Calculated properties

Calculations on substitutional calcium on the aluminum site next to substitutional gallium on the aluminum site (Ca_Al–Ga_Al) in AlN (charge +1, spin 1, about C1 symmetry, nucleus: N with 2 Al at 1.90 to 1.93 Å, 1 Ga at 1.95 Å and 1 Ca at 2.22 Å, with the most spin) with HSE06 hybrid DFT yield an isotropic part of the nitrogen-14 hyperfine tensor of 12.1 MHz, a dipolar hyperfine coupling T of ¹⁴N (A∥ = A_iso + 2T) of 18.0 MHz, a quadrupolar coupling constant C_Q for nitrogen-14 of 4.90 MHz, a η_Q of 0.22, a net unpaired spin inside the atomic Voronoi polyhedron of 0.758 electrons and a PAW-sphere s spin population of the atom of 0.018 electrons.
With r2SCAN on HSE06 geometries, we obtain for Tc on Si's site in beta-Si3N4 [P63/m] (charge 0, spin 1/2, about Cs symmetry, nucleus: N with 2 Si at 1.71 Å and 1 Tc at 2.02 Å, 2.02 Å from the atom with the most spin) (remark: in a test radical the isotropic part was over 25% off the all-electron value) an isotropic part of the nitrogen-14 hyperfine tensor of -2.82 MHz and a dipolar hyperfine coupling T of ¹⁴N (A∥ = A_iso + 2T) of 0.77 MHz.
With r2SCAN on HSE06 geometries, we obtain for substitutional aluminum on the boron site next to a boron-on-nitrogen antisite (Al_B–B_N) in h-BN (at the measured lattice, charge +1, spin 1/2, about Cs symmetry, nucleus: N with 3 B at 1.45 to 1.47 Å, 2.41 Å from the atom with the most spin, mean of 2 alike) (remark: in a test radical the isotropic part was over 25% off the all-electron value) an isotropic part of the nitrogen-14 hyperfine tensor of 2.91 MHz and a dipolar hyperfine coupling T of ¹⁴N (A∥ = A_iso + 2T) of 1.85 MHz.
With PBEsol on HSE06 geometries, we obtain for Mn on Ga's site next to interstitial H in wurtzite GaN [P63mc] (charge 0, spin 5/2, about C3v symmetry, nucleus: N with 1 H at 1.01 Å and 3 Ga at 1.95 Å, 2.92 Å from the atom with the most spin) an isotropic part of the nitrogen-14 hyperfine tensor of 2.95 MHz, a dipolar hyperfine coupling T of ¹⁴N (A∥ = A_iso + 2T) of 0.79 MHz, a quadrupolar coupling constant C_Q for nitrogen-14 of 1.36 MHz and a net unpaired spin inside the atomic Voronoi polyhedron of 0.052 electrons.
With r2SCAN on HSE06 geometries, we obtain for N on O's site next to Y on Zr's site in monoclinic ZrO2 [P21/c] (charge +1, spin 1/2, on the O site with 3 Zr at a mean 2.09 Å, about C1 symmetry, nucleus: N with 1 O at 1.38 Å, 2 Zr at 2.17 to 2.28 Å and 1 Y at 3.02 Å, part of the defect and with the most spin) (remark: in a test radical the isotropic part was over 25% off the all-electron value) an isotropic part of the nitrogen-14 hyperfine tensor of 56.5 MHz and a dipolar hyperfine coupling T of ¹⁴N (A∥ = A_iso + 2T) of 40.0 MHz.
Calculations on substitutional nitrogen on the oxygen site next to an oxygen vacancy (N_O–V_O) in cubic O₃Y₂ [No. 206] (charge +2, spin 1/2, about C1 symmetry, nucleus: N with 4 Y at 2.21 to 2.89 Å, part of the defect and with the most spin) with PBEsol on HSE06 geometries yield an isotropic part of the nitrogen-14 hyperfine tensor of 14.5 MHz, a dipolar hyperfine coupling T of ¹⁴N (A∥ = A_iso + 2T) of 32.4 MHz, a quadrupolar coupling constant C_Q for nitrogen-14 of 5.54 MHz and a net unpaired spin inside the atomic Voronoi polyhedron of 0.791 electrons.
Calculations on substitutional aluminum on the zirconium site next to substitutional nitrogen on the oxygen site (Al_Zr–N_O) in HfO₄Zr [No. 7] (polar orthorhombic phase, Hf and Zr in alternate (001) planes, charge +1, spin 1/2, on the O site with 1 Hf and 2 Zr at a mean 2.11 Å, about C1 symmetry, nucleus: N with 1 O at 1.41 Å, 1 Al at 1.93 Å and 1 Hf at 2.34 Å, part of the defect and with the most spin) with HSE06 hybrid DFT yield an isotropic part of the nitrogen-14 hyperfine tensor of 33.3 MHz, a dipolar hyperfine coupling T of ¹⁴N (A∥ = A_iso + 2T) of 42.2 MHz, a quadrupolar coupling constant C_Q for nitrogen-14 of -6.72 MHz, a η_Q of 0.62, a net unpaired spin inside the atomic Voronoi polyhedron of 0.816 electrons and a PAW-sphere s spin population of the atom of 0.022 electrons.
Calculations on N on O's site next to a vacancy of O in ZrSiO4 [I41/amd] (charge 0, spin 1/2, about Cs symmetry, nucleus: N with 1 Si at 1.64 Å and 2 Zr at 2.11 to 2.12 Å, part of the defect, 1.64 Å from the atom with the most spin) with DD-PBE0 on HSE06 geometries (remark: this charge is never the stable one) yield an isotropic part of the nitrogen-14 hyperfine tensor of 14.8 MHz, a dipolar hyperfine coupling T of ¹⁴N (A∥ = A_iso + 2T) of 6.28 MHz, a quadrupolar coupling constant C_Q for nitrogen-14 of 1.12 MHz and a net unpaired spin inside the atomic Voronoi polyhedron of 0.109 electrons.
With r2SCAN on HSE06 geometries, we obtain for substitutional nitrogen on the arsenic site next to substitutional sulfur on the arsenic site (N_As–S_As) in AsGa (charge 0, spin 1/2, about Cs symmetry, nucleus: N with 4 Ga at 2.04 to 2.08 Å, part of the defect, 2.08 Å from the atom with the most spin) (remark: this charge is never the stable one; probably depends on the cell's size; in a test radical the isotropic part was over 25% off the all-electron value) an isotropic part of the nitrogen-14 hyperfine tensor of 113 MHz and a dipolar hyperfine coupling T of ¹⁴N (A∥ = A_iso + 2T) of 2.00 MHz.
Calculations on substitutional germanium on the lanthanum site next to substitutional nitrogen on the oxygen site (Ge_La–N_O) in hexagonal La₂O₃ [No. 164] (charge +1, spin 1/2, on the O site with 4 La at a mean 2.39 Å, about C1 symmetry, nucleus: N with 1 Ge at 1.83 Å and 4 La at 2.61 to 3.26 Å, part of the defect and with the most spin) with r2SCAN on HSE06 geometries (remark: this charge is never the stable one; in a test radical the isotropic part was over 25% off the all-electron value) yield an isotropic part of the nitrogen-14 hyperfine tensor of 46.8 MHz and a dipolar hyperfine coupling T of ¹⁴N (A∥ = A_iso + 2T) of 35.7 MHz.
Calculations on indium at a substitutional site next to nitrogen at a substitutional site (In_Ge–N_Ge) in Ge (at the measured lattice, charge -1, spin 1/2, about C3v symmetry, nucleus: N with 3 Ge at 2.05 to 2.06 Å and 1 In at 2.32 Å, part of the defect, 2.05 Å from the atom with the most spin) with DD-PBE0 on HSE06 geometries (remark: the cell is far too small for this state; sensitive to the k-mesh) yield an isotropic part of the nitrogen-14 hyperfine tensor of 112 MHz, a dipolar hyperfine coupling T of ¹⁴N (A∥ = A_iso + 2T) of 0.51 MHz, a quadrupolar coupling constant C_Q for nitrogen-14 of -1.69 MHz and a net unpaired spin inside the atomic Voronoi polyhedron of 0.051 electrons.
Calculations on substitutional calcium on the hafnium site next to substitutional nitrogen on the oxygen site (Ca_Hf–N_O) in monoclinic HfO₂ [No. 14] (charge +2, spin 1/2, on the O site with 3 Hf at a mean 2.08 Å, about C1 symmetry, nucleus: N with 2 O at 1.35 to 1.36 Å, 2 Hf at 2.38 to 2.60 Å and 1 Ca at 2.49 Å, part of the defect and with the most spin) with r2SCAN on HSE06 geometries (remark: in a test radical the isotropic part was over 25% off the all-electron value) yield an isotropic part of the nitrogen-14 hyperfine tensor of 56.0 MHz and a dipolar hyperfine coupling T of ¹⁴N (A∥ = A_iso + 2T) of 38.6 MHz.
With HSE06 hybrid DFT, we obtain for substitutional nitrogen on the oxygen site next to substitutional sulfur on the oxygen site (N_O–S_O) in β-Ga₂O₃ (charge 0, spin 1/2, on the O site with 3 Ga at a mean 1.91 Å and the O site with 3 Ga at a mean 1.87 Å, about C1 symmetry, nucleus: N with 3 Ga at 1.86 to 1.94 Å, part of the defect and with the most spin) (remark: this charge is never the stable one) an isotropic part of the nitrogen-14 hyperfine tensor of 33.3 MHz, a dipolar hyperfine coupling T of ¹⁴N (A∥ = A_iso + 2T) of 40.9 MHz, a quadrupolar coupling constant C_Q for nitrogen-14 of 4.13 MHz, a η_Q of 0.09, a net unpaired spin inside the atomic Voronoi polyhedron of 0.870 electrons and a PAW-sphere s spin population of the atom of 0.023 electrons.